{"compound": "Pbcn-phase Hf0.5Zr0.5O2 with Ga and Ta substituting 3.12% and 3.12% of the cations, respectively", "system": "fully relaxed, single Hf15Zr15GaTaO64 SQS", "method": "r²SCAN+rVV10", "remark": "not checked against measurements", "relative energy (polar Pca2_1 phase = 0) [meV per formula unit]": 65.7}
{"compound": "t-phase (P42/nmc) ZrO2 with Si dopants on 6.25% of cation sites filling adjacent cation planes in turn, planes normal to b in the polar phase", "system": "supercell of Zr30Si2O64, σij = 0 for all components", "method": "r²SCAN", "remark": "the same calculation in r2SCAN+rVV10 missed its lab check", "relative energy (polar Pca2_1 phase = 0) [meV per formula unit]": -81.0}
{"compound": "P21/c ZrO2 with 3.12% of the cations replaced by Ni, charge-balanced by O vacancies at 1.56% site concentration", "system": "fully relaxed, single Zr31NiO63 SQS", "method": "r²SCAN+rVV10", "remark": "not checked against measurements", "relative energy (polar Pca2_1 phase = 0) [meV per formula unit]": -29.2}
{"compound": "HfO2 in the tetragonal P42/nmc structure with Gd replacing 3.12% of the cations and F replacing 1.56% of the anions", "system": "fully relaxed, single Hf31GdO63F SQS", "method": "HSE06 on r²SCAN+rVV10 geometries", "remark": "the same calculation in r2SCAN+rVV10 missed its lab check", "relative energy (polar Pca2_1 phase = 0) [meV per formula unit]": 74.0}
{"compound": "non-polar orthorhombic (Pbcn) HfO2 with Y on 3.12% of the cation sites and F on 1.56% of the anion sites", "system": "stress-free, one quasi-random Hf31YO63F cell", "method": "PBEsol", "remark": "not checked against measurements", "relative energy (polar Pca2_1 phase = 0) [meV per formula unit]": 68.5}
{"compound": "monoclinic P21/c HfO2 co-doped with Gd (6.25%) and Nb (6.25%) on the cation sublattice", "system": "fully relaxed, single Hf28Gd2Nb2O64 SQS", "method": "LDA", "remark": "not checked against measurements", "relative energy (polar Pca2_1 phase = 0) [meV per formula unit]": -39.0}
{"compound": "tetragonal (P42/nmc) HfO2 with Ba on 9.38% of the cation sites and compensating vacancies on 4.69% of the O sites", "system": "stress-free, one quasi-random Hf29Ba3O61 cell", "method": "HSE06 on r²SCAN+rVV10 geometries", "remark": "the same calculation in r2SCAN+rVV10 missed its lab check; a more distorted form of the stress-free polar phase is lower; the tetragonal cell is distorted, and is tetragonal only on average", "relative energy (polar Pca2_1 phase = 0) [meV per formula unit]": -75.3}
{"compound": "aluminum–gallium co-doped tetragonal Hf0.5Zr0.5O2 (P42/nmc), on 3.12% and 3.12% of cation sites respectively, with 1.56% of O sites vacant as compensation", "system": "fully relaxed, single Hf15Zr15AlGaO63 SQS", "method": "PBEsol", "remark": "the same calculation in r2SCAN+rVV10 missed its lab check; the tetragonal cell has distorted in this method", "relative energy (polar Pca2_1 phase = 0) [meV per formula unit]": 10.3}
{"compound": "antipolar o-ZrO2 (Pbca) doped with 6.25 cat.% Ga and with F on 3.12% of the anion sites", "system": "fully relaxed, single Zr30Ga2O62F2 SQS", "method": "HSE06 on r²SCAN+rVV10 geometries", "remark": "not checked against measurements", "relative energy (polar Pca2_1 phase = 0) [meV per formula unit]": 12.0}
{"compound": "tetragonal (P42/nmc) HfO2 with In on 12.5% of the cation sites and compensating vacancies on 3.12% of the O sites", "system": "stress-free, one quasi-random Hf28In4O62 cell", "method": "HSE06 on r²SCAN+rVV10 geometries", "remark": "the same calculation in r2SCAN+rVV10 missed its lab check; the tetragonal cell is distorted, and is tetragonal only on average", "relative energy (polar Pca2_1 phase = 0) [meV per formula unit]": 12.2}
{"compound": "Si-doped antipolar orthorhombic Pbca Hf0.5Zr0.5O2 with 3.12% of the cation sites occupied by Si", "system": "fully relaxed, single Zr16Hf15SiO64 SQS", "method": "HSE06 on r²SCAN+rVV10 geometries", "remark": "not checked against measurements", "relative energy (polar Pca2_1 phase = 0) [meV per formula unit]": 4.4}
{"compound": "P21/c Hf0.5Zr0.5O2 with 9.38% of the cations replaced by Co, charge-balanced by O vacancies at 4.69% site concentration", "system": "fully relaxed, single Zr15Hf14Co3O61 SQS", "method": "HSE06 on r²SCAN+rVV10 geometries", "remark": "not checked against measurements", "relative energy (polar Pca2_1 phase = 0) [meV per formula unit]": -60.7}
{"compound": "antipolar orthorhombic (Pbca) Hf0.5Zr0.5O2 with Yb on 12.5% of the cation sites and compensating vacancies on 3.12% of the O sites", "system": "stress-free, one quasi-random Hf14Zr14Yb4O62 cell", "method": "r²SCAN", "remark": "not checked against measurements", "relative energy (polar Pca2_1 phase = 0) [meV per formula unit]": -1.1}
{"compound": "non-polar orthorhombic Hf0.5Zr0.5O2 (space group Pbcn) doped with 18.8 cat.% Ge", "system": "fully relaxed, single Hf13Zr13Ge6O64 SQS", "method": "r²SCAN+rVV10", "remark": "not checked against measurements; the polar phase is strongly distorted", "relative energy (polar Pca2_1 phase = 0) [meV per formula unit]": -1.4}
{"compound": "Sb-substituted Pbca Hf0.5Zr0.5O2 (antipolar orthorhombic), Sb/(all cations) = 18.8%, compensating O vacancy site fraction = 4.69%", "system": "fully relaxed, single Hf13Zr13Sb6O61 SQS", "method": "r²SCAN+rVV10", "remark": "not checked against measurements; the antipolar phase is strongly distorted", "relative energy (polar Pca2_1 phase = 0) [meV per formula unit]": 13.1}
{"compound": "tetragonal (P42/nmc) ZrO2 with Ce on 6.25% of the cation sites, with the dopants filling adjacent cation planes in turn, normal to the polar phase's c axis", "system": "stress-free, Zr30Ce2O64 cell", "method": "HSE06 on r²SCAN+rVV10 geometries", "remark": "the same calculation in r2SCAN+rVV10 missed its lab check", "relative energy (polar Pca2_1 phase = 0) [meV per formula unit]": 20.1}